L10 AuCu in P4/mmm, -0.8% uniaxial strain along [110] by HSEsol -> calculated band gap 0.00 eV
Tl$_{2}$NbBr$_{4}$I$_{2}$ in I4/mmm by GGA-PBEsol -> atomic volume 32.0 Å^3/atom
Mn2STe in I-42d by HSE (remark: not the ground state) -> calculated band gap 1.68 eV
RaAs2O6 in P-31m by MS-PBEl -> calculated lowest direct bandgap 3.773 eV
TaIrCo$_{4}$ in F$\bar{4}$3m, +1.5% biaxial strain in the (001) plane by HISS -> total magnetic moment per atom 1.27 Bohr magnetons per atom
4H-ZnS in P63mc by GGA-PBEsol -> static ε$_{r}$ 8.9; vs expt.: ZnS (β, F-43m): static permittivity 8.3
Ga$_{3}$BN$_{3}$P in Cm, at 6 GPa by GGA-PBEsol -> atomic volume 11.3 Å^3/atom
ordered Na$_{2}$Li$_{2}$Hf$_{0.5}$Ti$_{0.5}$O$_{4}$ in P$\bar{1}$ by GGA-PBEsol -> formation enthalpy -2.34 eV atom⁻¹
Ag$_{2}$ScGaS$_{4}$ in I$\bar{4}$2m by CAM-B3LYP -> calculated lowest direct bandgap 5.286 eV
MgHgZnS$_{3}$ in P3m1 by GGA-PBEsol -> atomic volume 22.3 Å^3/atom
NbMoAuAl$_{5}$ in Pmm2 by r²SCAN -> bulk modulus K 150 GPa
Sn$_{3}$PbTe$_{4}$ in Pm$\bar{3}$m, at 6 GPa by WC -> calculated band gap 0.00 eV